Computed values

## SnSiP2 in Cm
DFT (LDA) results
remark: doubtful: it includes the strain energy of another functional's geometry
alloy formation enthalpy from the R3m parent compounds SiP and SnP: 30.66 meV per atom